First-principles data

Crystal  Case  Functional  Remark  Segregation energy from its most stable form, off the lattice sites beside an empty Co site, in bulk CoSi2 (negative if bound) (most stable site) [eV]
Mg substituting for Co at the coincidence interface of Si-terminated CoSi2(111) with β-Si3N4(0001)  one solute atom per 0.49 nm², matched at 4:1 surface cells, rotated by 0°, Si3N4 strained by -1.2% and -1.2%  RPBE  not checked against measurements; an idealized interface, with no sites tried inside the Si3N4; depends on the coverage, as the cell is narrow; the solute relaxes over 1 Å off that site  -1.90